Calculated properties

Calculations on monolayer GaS on NbSe2 with r²SCAN+rVV10 yield an unrelaxed work of separation W_sep of 0.259 J m-2, an equilibrium interlayer distance deq of 3.34 Å, a contact work function of 5.79 eV and a change in vacuum level upon adsorption of the 2D material of -0.233 eV.

With DFT (r2SCAN), we obtain for RuW6C7 [P63/mmc] a relative mass increase Δm/m0 for the first Ni uptake step of 109.4 %.

Calculations on a cubic calcium sulfide (100)/tetragonal Ga2AsP(001) [zincblende (100)] junction with r²SCAN+rVV10 yield a work of separation per unit area of 0.845 J m-2, a shortest interatomic distance across the interface of 2.51 Å and a dipole potential step across the interface of -1.44 eV.

Calculations on the interface between a-Si0.5Y0.5O1.07N0.46 and 4H-SiC with r²SCAN with hybrid band edges (remark: a learned potential made the glass) yield a hole barrier height of 0.651 eV.